DFT results

HfSSe (P3m1, #156), at 0.5 GPa
functional: rVV10
cell volume per atom: 24 Å³ per atom

CuO (cupric oxide) (F-43m, #216)
functional: HSE06
density of states within about 0.2 eV of the Fermi energy: 0.828 states/eV per atom
average vF: 3.998 10⁵ m/s

Cd6SSe2Te3 (P3m1)
functional: PET-OMAD-S (machine-learned potential)
cell volume per atom: 31 Å³ per atom

NbIrSi (F-43m)
functional: LDA
B0: 227 GPa

Co4Si (I4/m, #87), -1.5% [001] uniaxial strain
functional: HSE06
cell volume per atom: 11 Å³ per atom

In3Cd2NaBa6 (Immm, #71), +2% biaxial strain in (010), no Poisson relaxation
functional: r²SCAN
remark: without LO-TO splitting
highest Γ-point phonon frequency: 117 cm-1

LiGaO2 (lithium gallate) (I-42d, #122)
functional: HSE06
length of lattice vector a: 4.461 Å
c lattice constant: 8.675 Å
density: 4.181 g/cm^3
average nearest-neighbor distance: 1.884 Å
experiment: LiGaO2 (orthorhombic, class 2mm, Pna21): density 4.19 g/cm³

InB3P2Sb2 (C2, #5)
functional: MACE-MPA-0 (machine-learned potential)
B0: 90 GPa